With rev-vdW-DF2, we obtain for the dissociation of adsorbed HF into adsorbed F and H on the Si-terminated (112) surface of tetragonal WSi₂ precovered with 12.1 F per nm² (surface cell area 1.24 nm²) (remark: the layer has a lower arrangement that the search missed; the surface itself rearranges; the layer rearranges into a lower form than its reference; the search may have missed a lower arrangement of the layer; may include a further rebuilding of the surface; the saddle is mainly another motion than the bond's breaking) a F-H distance in the transition state (breaking bond) of 0.97 Å, a magnitude of the transition state's imaginary frequency (rigid slab) of 187 cm-1, a net Bader charge on the adsorbate in the transition state of -0.05 e and a zero-point correction to the forward barrier of -0.03 eV.